Calculated properties

At the HSE06 hybrid DFT level, the MgFe4Rh5(1 1 0) surface (P4/mmm, no. 123) (film thickness 4.2 Å) (remark: doubtful: it includes the strain energy of another functional's geometry) shows a surface energy γ of 2.1 J/m^2. At the MACE-MPA-0 (machine-learned potential) level, the IrSi(1 0 0) surface (P2_1/c, no. 14) (film thickness 4.2 Å) shows a surface energy γ of 1.6 J/m^2. According to r2SCAN meta-GGA, Pb4SnSe2Te3 (Cm, no. 8) has an orientationally averaged effective hole mass (harmonic average) of 0.182 mₑ. At the r2SCAN meta-GGA level, the wurtzite MnTe(11-20) surface (P6_3mc, no. 186) (film thickness 6.6 Å) (remark: not the ground state) shows a highest spin magnetic moment among all atomic sites of 4.471 μ_B. According to HISS, the LiBeAs(11-20) surface (P6_3mc, no. 186) (film thickness 7.7 Å) has a calculated minimum vertical band gap of 2.028 eV. According to DFT (PBEsol), CdZnO2 (Cm, no. 8) has a lattice parameter a of 22.77 angstrom, a b of 3.369 angstrom and a unit-cell edge length c of 5.949 angstrom. At the r2SCAN meta-GGA level, the (100) surface of W5Mo7 (C2/m) (13.3 Å film) shows a calculated energy gap of 0.0 eV. According to WC, a (100)-oriented slab of WRh2Cu (thickness ≈ 8 Å, indexed as {110} in the underlying tetragonal cell, Ag substituted for the outermost Cu) has a calculated energy gap of 0.0 eV. According to OFR2, RhNiZn2 (P4/mmm, no. 123) has a density of states within about 0.4 eV of the Fermi energy of 0.437 states/eV per atom. At the r2SCAN meta-GGA level, Sc5Pt4Zn (P4/mmm) shows a density of states within about 0.2 eV of the Fermi energy of 0.512 states/eV per atom. According to HISS, the (110) surface of BaSr3S4 (P4/mmm) (12.2 Å film) has a CBM depth below vacuum of 1.6 eV. At the DFT (PBEsol) level, a neutral N interstitial in CaF2 (Pnma) (48-atom cell) shows a calculated width of the largest electronic gap close to EF of 3.613 eV and a calculated energy gap between occupied and unoccupied states of 0.579 eV. In the lab, undoped CaF2 (Fm-3m) shows a band gap of 12.6 eV. At the r2SCAN meta-GGA level, cobalt-site copper in CrCoPt2 (P4/mmm, no. 123) (on 1 of 8 sublattice sites) shows a density of states within about 0.4 eV of the Fermi energy of 0.777 states/eV per atom, a spin polarisation near the Fermi level of 30.10 %, a net magnetic moment of the simulation cell (spin only) of 40.07 μ_B and a highest spin magnetic moment among all atomic sites of 3.133 μ_B. According to optB88-vdW, an ultrathin sheet of LiH2N (C2/c, no. 15) (1L) has an ionization potential of 4.6 eV. At the HSE06 hybrid DFT level, CsHg2GaSe4 (I222, no. 23) shows a cell volume per atom of 34 Å^3/atom. According to PBEsol+U, Hf2TiZrO8 (I-4, no. 82) (remark: doubtful: the cell and its end members may not have kept one structure) has an excess enthalpy over a mechanical mixture of I-42m Hf3ZrO8 and I-42m Ti3ZrO8 of -22.80 meV per atom. At the DFT (PBEsol) level, a neutral O interstitial in CaPt3B (P-6m2) (30-atom cell, from the pure elements) shows an E_form of -0.4 eV. At the HSE06 hybrid DFT level, a neutral nickel-on-silicon antisite defect (next to 2 Co, 5 Ni and 6 Si) in CoNi3Si4 (R3, no. 146) (32-atom cell, chemical potentials of the pure elements) (remark: doubtful: it includes the strain energy of another functional's geometry) shows an E_form of -0.6 eV. At the AM05 level, a neutral Co-on-In antisite (7-fold site) in Co3In7 (Im-3m) (40-atom cell) shows a density of states within about 0.4 eV of the Fermi energy of 0.909 states/eV per atom, a spin polarisation near the Fermi level of -46.72 %, a net magnetic moment of the simulation cell (spin only) of 10.95 μ_B and a highest spin magnetic moment among all atomic sites of 1.775 μ_B. According to DFT (PBEsol), a (100)-oriented slab of MoB (thickness of about 8 Å, with substitution of the outermost Mo by Fe) has a net magnetization of 0.4 μB/atom. According to PET-OMat-S (machine-learned potential), BaSc2As2 (I4/mmm, no. 139) (remark: without LO-TO splitting) has a highest optical phonon frequency at Γ of 276 cm⁻¹. At the PBEsol+DMFT level, the HfNb2IrO8(1 0 0) surface (Cmmm, no. 65) (film thickness 10.2 Å) shows a maximum PM-phase persistent d-shell moment of 0.211 μ_B, a largest unscreened (instantaneous) d-shell local moment of 1.441 μ_B and a mass enhancement factor of 1.124. At the vdW-DF-cx level, As substituting for Si (13-fold site) in Zr5Si4 (P63/mcm) (1 in 16) shows a density of states within about 0.4 eV of the Fermi energy of 0.485 states/eV per atom. At the HSE06+D3(BJ) level, silver-site platinum in AgCN4H4 (P-1, no. 2) (on 1 of 4 sublattice sites) (remark: doubtful: it includes the strain energy of another functional's geometry) shows a substitution energy of 1.4 eV. At the DFT (PBEsol) level, K2Na2CuPdS4 (Cm, no. 8) shows a cell volume per atom of 22 Å^3/atom. According to PET-OMat-S (machine-learned potential), SnGe2SeTe2 (Cm, no. 8) has a Voigt–Reuss–Hill shear modulus of 17.37 GPa, a VRH-averaged elastic modulus E of 43.46 GPa, a Poisson's ratio (Hill) of 0.251, a longitudinal wave speed cL in a polycrystal of 3.008 km s⁻¹, a transverse elastic wave velocity in the polycrystal of 1.735 km s⁻¹ and a θD from the mean sound velocity of 187.4 K. According to TM, the (11-20) surface of NaRhSe2 (R-3m) (3.8 Å film) (remark: doubtful: it includes the strain energy of another functional's geometry) has a surface energy γ of 0.8 J/m^2. According to vdW-DF-C09, CaGeO3 wollastonite (remark: doubtful: it includes the strain energy of another functional's geometry) has a formation energy from the elements of -2.4 eV/atom. Measurements on CaGeO3 (P-1) find a formation enthalpy of -1285.3 kJ/mol (triclinic, 298 K). At the r2SCAN meta-GGA level, La4AgGa (P4/mcc, no. 124) shows a lattice parameter a of 8.011 angstrom and a unit-cell edge length c of 5.599 angstrom. At the r²SCAN+rVV10 level, a neutral missing oxygen atom (site 1 of 3) in LiBa5Nb4O15 (R-3m, no. 166) (25-atom cell, chemical potentials of the pure elements) shows an E_form of 6.9 eV. At the r2SCAN meta-GGA level, tungsten-site tantalum in W2MoReS8 (Imm2, no. 44) (on 1 of 4 sublattice sites) (remark: doubtful: it includes the strain energy of another functional's geometry) shows a substitution energy of -1.2 eV. At the r²SCAN+rVV10 level, the (010) surface of AuAlS2 (P2/c) (3.5 Å film) shows a surface energy γ of 0.3 J/m^2.